Calculated properties

We ran r²SCAN+rVV10 on trigonal PdTeSe (P3m1) and found that its density ρ is 7.88 g/cc, its signed distance to the hull of all other phases (positive above) is -4 meV atom⁻¹, its cohesive energy per atom is 3.56 eV/atom and its N(E_F) is 0.43 per eV per atom.

We ran r²SCAN+rVV10 on rock-salt MnTe (Fm-3m) and found that its electron DOS mass is 0.67 mₑ, its minimum directional electron effective mass is 0.29 mₑ, its heaviest principal electron mass is 0.29 mₑ, its splitting between the lowest and next conduction bands at the conduction band minimum is 0.50 eV, its hole DOS mass is 0.69 mₑ and its minimum eigenvalue of the hole effective-mass tensor is 0.28 mₑ. When MnTe (hexagonal, P63/mmc) is measured, the hole mass is 0.3 m_e (single crystal, 6e+18 carriers per cm³, 100 K, p-type, from thermopower and resistivity).